compound	symmetry	theory	remark	E_mix (ref. Mg4SnS3Te2 and Mg4SnSe3Te2, both R3m) [meV atom⁻¹]
Mg4SnSeS2Te2	Pm	HSE03	doubtful: it includes the strain energy of another functional's geometry	1.108